When the Ta_Mo-C_i pair in Mo in Im$\bar{3}$m (supercell of 108 sites, pair distance 1.99 Å, 4 shared host neighbours, C with 5 neighbouring Mo) is calculated with r²SCAN, the shortest C-Mo distance is 1.92 Å.